First-principles data

When Na2Pt (P63/mmc) (+1.5% biaxial strain in the (10-10) plane, other dimensions held) is calculated with PBE, the E_strained − E_unstrained is 1.395 meV/atom and the average in-plane stress (tensile positive) is 0.881 GPa.
When ordered Ga₀.₅Al₀.₅As (Cm) (+0.75% uniaxial strain parallel to [100]) is calculated with PBEsol, the E_strained − E_unstrained is 0.478 meV/atom and the uniaxial stress σ (positive in tension) is 0.925 GPa.
We ran PET-MAD-S 1.6+D3(BJ) (machine-learned potential) on Cs₂NbO₆Ta (Pmm2) (-1.2% equibiaxial strain in (001)) and found that its E_strained − E_unstrained is 3.197 meV/atom and its average in-plane stress (tensile positive) is -2.402 GPa.
When BaO₆SrZr₂ (P4/mmm) (+4.5% [001]/[100] shear strain) is calculated with PBEsol, the E_strained − E_unstrained is 7.094 meV/atom and the shearing stress (τ) is 3.507 GPa.
We ran MACE-MPA-0 (machine-learned potential) on ordered In₁.₅Al₀.₅O₃ (R3) (+2.4% equibiaxial strain in (0001)) and found that its E_strained − E_unstrained is 14.32 meV/atom and its average in-plane stress (tensile positive) is 7.852 GPa.
We ran MACE-MPA-0 (machine-learned potential) on CdCoO₂ (R3̄m) (-1.2% equibiaxial strain in (112̄0)) and found that its E_strained − E_unstrained is 2.732 meV/atom and its average in-plane stress (tensile positive) is -3.088 GPa.
When NaH (sodium hydride) (Fm3̄m) (-1% equibiaxial strain in (001)) is calculated with SevenNet-0 (machine-learned potential), the E_strained − E_unstrained is 0.359 meV/atom and the average in-plane stress (tensile positive) is -0.416 GPa.
We ran SevenNet-0 (machine-learned potential) on Ge₄Ni₃Pd (Pm) (-0.75% uniaxial strain parallel to [001]) and found that its E_strained − E_unstrained is 0.142 meV/atom and its uniaxial stress σ (positive in tension) is -0.418 GPa.